DFT results

We ran PBEsol+D3(BJ) on Cs$_{2}$Ca$_{2}$PAs in P4mm and found that its heat of formation is -0.91 eV per atom.

When Pb$_{2}$GaO$_{3}$Br in P4/nmm (pressurized to 9 GPa) is calculated with ωB97X, the computed min. direct gap is 6.831 eV.

When BAl$_{3}$AsSb$_{3}$ in P3m1 is calculated with DFT (r2SCAN), the heat of formation is 0.10 eV per atom.

When CaY$_{3}$Al$_{8}$ in R3m is calculated with MACE-MPA-0 (machine-learned potential), the heat of formation is -0.48 eV per atom.

When Zn$_{2}$In$_{2}$As$_{2}$SeS in Pm (sheared by +1.12% between the [100] and [010] axes) is calculated with hybrid DFT (HSE06), the computed E$_{g}$ is 0.96 eV.

When Hf$_{4}$PtPd in P4/mmm ((001)-plane biaxial strain: +1.5%) is calculated with hybrid DFT (HSE06), the computed E$_{g}$ is 0.00 eV.

We ran AM05 on LiSr$_{2}$AgP$_{2}$ in P$\bar{6}$m2 (remark: without LO-TO splitting) and found that its ω$_{max}$(Γ) is 407 cm^-1.

We ran hybrid DFT (HSE06) on In$_{2}$GaAlN$_{4}$ in Imm2 ((001)-plane biaxial strain: +1%) and found that its computed min. direct gap is 1.723 eV, its E(ε) − E(0) is 1.512 meV/atom and its avg. in-plane stress (+ = tension) is 1.893 GPa.